Computed values

| Formula | Symmetry | Case | Method | Remark | Result |
|---|---|---|---|---|---|
| Hf0.5Zr0.5O2:Ce (Pca2₁, Ce on 3.12% of cation sites) | - | stress-free, one quasi-random Zr16Hf15CeO64 cell | HSE06 | not checked against measurements | Hill bulk modulus 214 GPa; Hill shear modulus 111 GPa |
| the reaction Al(CH3)2(Cp)* → Al(CH3)(Cp)* + CH3* on Al-terminated γ-TiAl(110) | - | - | r2SCAN+rVV10//rev-vdW-DF2 | the same calculation in rev-vdW-DF2 missed its lab check; the saddle has no imaginary mode on a rigid slab; the slab's lower magnetic state isn't used | activation barrier from the adsorbed reactant 0.02 eV; energy of the transition state relative to the gas-phase reactant -1.27 eV |
| O + Mg system (two neutral atoms in free space) | - | lowest electronic state found, classical scattering by the repulsive part of the potential, O striking Mg at rest, by laboratory energy | scalar-relativistic r2SCAN | not checked against measurements | nuclear stopping cross section (at 166 eV) 147 eV Å²; nuclear stopping cross section (at 497 eV) 221 eV Å²; nuclear stopping cross section (at 1658 eV) 319 eV Å²; nuclear stopping cross section (at 4975 eV) 363 eV Å² |
| (111) surface of silicon with every outermost atom terminated by a single hydrogen atom | - | etch step (*Si)3Si• + CF3I(g) → (*Si)3SiI + CF3(g) (the dangling bond taking I from CF3I), 1.15 nm² cell | transition-state theory on RPBE//r2SCAN+rVV10 | r2SCAN+rVV10 missed its lab check on barriers; a barrierless path may exist; semilocal DFT tends to lower or remove radicals' barriers | log10 of the rate of crossing the barrier in s⁻¹ (from the gas at 1 Torr, per free site, 25 °C) -9.3; log10 of the rate of crossing the barrier in s⁻¹ (from the gas at 1 Torr, per free site, 250 °C) -4.5; log10 of the rate of crossing the barrier in s⁻¹ (from the gas at 1 Torr, per free site, 600 °C) -1.8 |
| melt-quenched amorphous InGaZnO4 (quench rate 3 K/ps) | - | Ga atom (neighbours O at 1.82, 1.84 and 1.88 Å; nearest metal Ga at 2.58 Å; 1.98 Å from the defect) with the most spin in its sphere at an O vacancy (charge +1; the missing O was bonded to 3 Ga; nearest metals Ga at 1.8 Å, Ga at 2.0 Å, Ga at 2.4 Å, Ga at 2.8 Å and Zn at 3.4 Å) | HSE06 on r2SCAN geometries | a learned potential made the glass; this form is never the stable one in HSE06 | net s spin on the atom (in its PAW sphere) 0.083 electrons; net p spin on the atom (in its PAW sphere) 0.124 electrons; net d spin on the atom (in its PAW sphere) 0.013 electrons |
| O-vacancy defect near the interface of an amorphous ZrO2 film on amorphous Al2O3 | - | 0.1 Å into the amorphous Al2O3 from interface 1, total charge 0, reaction: the O vacancy + H2 → 2 H on its cations | r2SCAN | one path at one site in one model; the start was held apart, and is no minimum; the H2 is bound to the site; a doubtful saddle; no saddle lies above both ends; only H's modes are counted; not checked against measurements | zero-point correction to the forward barrier (with hydrogen) 0.000 eV; zero-point correction to the forward barrier (with deuterium) 0.000 eV; zero-point correction to the reverse barrier (with hydrogen) 0.068 eV; zero-point correction to the reverse barrier (with deuterium) 0.048 eV; zero-point correction to the reaction energy (with hydrogen) -0.068 eV; zero-point correction to the reaction energy (with deuterium) -0.048 eV |
| gas-phase dissociation Hguan → guan + H | - | parent molecule: N,N'-diisopropyl-N'',N''-dimethylguanidine, guan: the neutral radical of the N,N'-diisopropyl-2-dimethylamidoguanidinato ligand | ωB97M-V//ωB97X-D3(BJ) | not checked against measurements | bond dissociation energy at 0 K 4.13 eV |
| reaction of Ti(OH)3(NHTi(OH)3) with CH3COOH in water to give Ti(OH)3(OC(O)(CH3)) and Ti(OH)3(NH2) | - | undissociated molecules at 1 mol/L in pure water, no explicit solvent | ωB97M-V/SMD//B3LYP-D4 | checked against only a few measurements | Gibbs energy of reaction at 25 °C -66.1 kJ/mol; electronic energy of reaction -54.9 kJ/mol |
| rutile TiO2 | P42/mnm | Na on Ti's site | r2SCAN with HSE06 band edges | - | highest stable charge 1 e; lowest stable charge -3 e |
| aqueous cleavage of the Si-Sb bond of SiH2(OH)-SbH2 (a cluster model of antimony-doped silicon) by HF2⁻ | - | 3 further explicit waters, etchant at 1 mol/L, associative path | LC-ωPBE-D3(BJ)/SMD//B3LYP-D4 | this method missed its lab check | Gibbs energy of the reactant complex relative to the separated reactants (25 °C) 20.2 kJ/mol; Gibbs energy of the first intermediate relative to the separated reactants (adduct, 25 °C) 33.9 kJ/mol; Gibbs energy of the second intermediate relative to the separated reactants (with the bond broken and a new group on the center, 25 °C) 24.8 kJ/mol; Gibbs energy of the third transition state relative to the separated reactants (H transfer, 25 °C) 38.4 kJ/mol; Gibbs energy of the product complex relative to the separated reactants (25 °C) -67.9 kJ/mol |
| gaseous SnCl3(OPh) | - | - | PBE0-D3(BJ) | - | Sn-Cl distance (centre to ligand) 2.294 Å; Sn-O distance (centre to ligand) 1.947 Å; intrinsic atomic orbital charge on the central Sn 1.45 e; Bader charge on the central Sn 2.18 e |
| Mn + Zn system (two neutral atoms in free space) | - | lowest electronic state found, spin-unrestricted | scalar-relativistic r2SCAN | - | expectation value of S² (2 Å apart) 9.03; expectation value of S² (2.2 Å apart) 9.07; expectation value of S² (2.4 Å apart) 8.79; expectation value of S² (2.6 Å apart) 8.78; expectation value of S² (2.8 Å apart) 8.79 |
| gas-phase dissociative electron attachment e⁻ + ZrCpH3 → ZrH3⁻ + Cp | - | - | r2SCAN-D4//ωB97X-D3(BJ) | not checked against measurements; a ground state's spin is unsure | thermochemical threshold energy at 0 K 3.68 eV |
| reaction of [Sn(HO2)(OH)3(H2O)2] with H2O2 in water to give [Sn(HO2)2(OH)2(H2O)2] and H2O | - | ligand, in any protonation state: peroxide | PBE0-D3(BJ)/SMD//B3LYP-D4 with no outer waters | not checked against measurements, and ωB97M-V/SMD's mean absolute error on binding constants is 8.1 log units | log10 of the equilibrium constant at 25 °C -1.7 |
| SiO2 on relaxed Si0.75Ge0.25(001) | - | Si atom (bonded to 3 Si at 2.35 to 2.38 Å and 1 Ge at 2.42 Å; 1.9 Å into the Si0.75Ge0.25 from the interface) in a stack | r2SCAN ΔSCF on HSE06 geometries | atoms' shifts narrowly missed their lab check; one small model of the interface; the alloy is an ordered stand-in; the frozen core made Si's shifts 12% too large in test molecules | core-level Si 2p binding-energy shift (relative to the mean line inside the Si0.75Ge0.25) 0.00 eV |
| reaction CFCl2I⁺(g) → CFClI⁺(g) + Cl(g) | - | - | ωB97M-V//ωB97X-D3(BJ) | not checked against measurements | dissociation energy at 0 K 1.16 eV |
| atomic I adsorbed on Si-terminated ZrSi2(021) (axes c < a < b) | - | - | RPBE//rev-vdW-DF2 | the same calculation in rev-vdW-DF2 missed its lab check on binding energies | harmonic free energy of adsorption at 10 Pa (200 °C) -1.42 eV; harmonic free energy of adsorption at 10 Pa (300 °C) -1.22 eV; harmonic free energy of adsorption at 10 Pa (400 °C) -1.01 eV |
| body-centred cubic W(110) / C / body-centred cubic W(110) stack with C at 7 × 10¹⁴ cm⁻² | - | listed from the bottom up, close-packed rows parallel | PBEsol | the same calculation in r2SCAN missed its lab check; an idealized interface | work of separation (at the weakest cut) 5.75 J/m² |
| OH⁺ + NH2 + 2e⁻ fragmentation channel of gas-phase NH2OH under electron impact | - | parent molecule: hydroxylamine | ωB97M-V//ωB97X-D3(BJ) | - | thermochemical threshold energy at 0 K 15.65 eV |
| a shorted capacitor of tetragonal (P4mm) PbTiO3 (001) between Pt(001) electrodes | - | 17 cation planes thick, ending in TiO2, fcc Pt strained to fit the film, abrupt single-domain model, with Sn in place of all the outermost cations at its top interface, polarized away from the top interface, planes counted from the interface that the polarization points away from | r2SCAN+rVV10 | not checked against measurements | density of states at the Fermi level in cation plane 1 0.028 per eV per cation; density of states at the Fermi level in cation plane 2 0.0053 per eV per cation; density of states at the Fermi level in cation plane 3 0.0021 per eV per cation; density of states at the Fermi level in cation plane 4 9.5e-05 per eV per cation; density of states at the Fermi level in cation plane 5 5.6e-05 per eV per cation; density of states at the Fermi level in cation plane 6 8.9e-06 per eV per cation |
| C-type scandium oxide | - | F dopant on an O site (FO) | HSE06 | - | distance from the F atom to its nearest neighbour, Sc (charge +1) 2.18 Å; displacement of the F atom from the lattice site (charge +1) 0.06 Å; distance from the F atom to its nearest neighbour, Sc (charge 0) 2.19 Å; displacement of the F atom from the lattice site (charge 0) 0.06 Å; distance from the F atom to its nearest neighbour, Sc (charge -1) 2.10 Å; displacement of the F atom from the lattice site (charge -1) 0.27 Å |
| aqueous conversion of [Bi(C2H5O7P2)(OH)(H2O)4]⁻ (capped trigonal prismatic, singlet, ligand bound by 2 phosphoryl O, protonated at alcohol O and phosphoryl O) to [Bi(C2H4O7P2)(H2O)2]⁻ (square pyramidal, singlet, ligand bound by 1 alcohol O and 2 phosphoryl O, protonated at phosphoryl O) | - | balanced by liquid water; ligand, in any protonation state: 1-hydroxyethane-1,1-diphosphonate | ωB97M-V/SMD//B3LYP-D4 with 12 explicit outer waters and a learned potential's vibrations | not checked against measurements; unsure by about 10 kJ/mol | standard Gibbs energy change at 25 °C 19.0 kJ/mol |
| amorphous mixed oxide of indium, gallium and zinc in the atomic proportions 3:1:2 | - | O atom (bonded to 3 In; 3.87 Å from the defect) at an O vacancy (charge +2; the missing O was bonded to 3 In and 1 Zn; nearest metals In at 2.4 Å, In at 2.4 Å, In at 2.4 Å, Zn at 2.9 Å and In at 3.2 Å) | HSE06 on r2SCAN geometries | such values missed their lab check; a learned potential made the glass | quadrupole coupling C_Q of ¹⁷O 4.31 MHz |
| six-coordinate site of α-AlF3(01-12) | - | ligand transfer F* + HCl → Cl* + HF, which hands Cl to a top Al atom (originally bonded to 6 F), 1.92 nm² cell | r2SCAN+rVV10 | - | zero-point correction to the adsorption energy before reaction 0.07 eV; zero-point correction to the reaction energy (from the separated reactants to the separated products) 0.04 eV |
| electron-impact fragmentation of C2H3 gas into the cation C2H2⁺ and the atomic anion H⁻ | - | parent molecule: vinyl radical | PBE0-D3(BJ)//ωB97X-D3(BJ) | not checked against measurements | thermochemical threshold energy at 0 K 12.28 eV |
| clean (0001) facet of Ru | - | reaction Ru(EtCp)(dmpd) → C14H19Ru* + H* (by C-H scission; Ru(EtCp)(dmpd) = (2,4-dimethylpentadienyl)(ethylcyclopentadienyl)ruthenium), 1.01 nm² cell, gas at 10 Pa | transition-state theory on r2SCAN+rVV10 | this method missed its lab check on sticking probabilities; a lower path may exist; crowded by its periodic images; the adsorbed molecule has a nearly broken bond | Arrhenius activation energy of the reaction from the adsorbed state (250 °C) 1.62 eV; log10 of the prefactor of the reaction from the adsorbed state in s⁻¹ (250 °C) 14.6; log10 of the rate constant of the reaction from the adsorbed state in s⁻¹ (250 °C) -1.0 |
| the aqueous conversion of [Bi(C6H5N3)(OH)(H2O)6]²⁺ (distorted dodecahedral, singlet, ligand bound by 1 ring N, protonated at ring N) to [Bi(C6H4N3)(H2O)7]²⁺ (dodecahedral, singlet, ligand bound by 1 ring N) | - | balanced by liquid water; ligand, in any protonation state: benzotriazole | r2SCAN-D4/SMD//B3LYP-D4 with no outer waters | not checked against measurements | standard Gibbs energy change at 25 °C 1.2 kJ/mol |
| a-SiN:H with 20 at.% H (Si44N62H26 model) | - | one H2O molecule, at one cell's lowest site, centred 2.05 Å from the nearest atom of the undisturbed glass, closest contact H to N 1.86 Å | PBE0-D3(BJ) on r2SCAN+rVV10 geometries | not checked against measurements; the glass is a bond-switching model; for the intact gas, which may also react with the glass | solution energy (from the free gas, negative if bound) -0.77 eV |
| gas-phase reaction WCp2H2 + HF → WCp2HF + H2 | - | - | ωB97M(2)//PBE0-D3(BJ) | not checked against measurements; the barrier from the reactants' complex may be much higher | activation enthalpy at 298 K (one step, from separated reactants) 172.0 kJ/mol |
| H-doped Σ7 (321)[-111] symmetric tilt grain boundary in fcc Rh | - | one solute atom per 0.81 nm² | PBEsol | only its sign in r2SCAN was checked against measurements | Rice-Wang change in the work of separation per solute atom (negative if embrittling) (solute left where the cleavage finds it) -0.47 eV |
| surface reaction C5H5* + O* → cyclo[CCHCHCHCH]* + OH* over Mo(321) | - | - | r2SCAN+rVV10//rev-vdW-DF2 | not checked against measurements | reaction energy (each species adsorbed separately) 0.50 eV |
| Br-loss channel forming Rh(CO)2⁻ in DEA to gaseous RhBr(CO)2 | - | - | r2SCAN-D4//ωB97X-D3(BJ) | not checked against measurements | thermochemical threshold energy at 0 K 1.11 eV |